First-principles data

r²SCAN predicts that BiCd<sub>2</sub>O<sub>2</sub>(AsO<sub>4</sub>) in Cmc2<sub>1</sub> (spin polarisation off) has a mean atomic volume of 14.0 Å³ per atom.

r²SCAN gives Zr<sub>12</sub>Nb<sub>4</sub>C<sub>15</sub>F in R3m (spin polarisation off) a mean atomic volume of 12.7 Å³ per atom.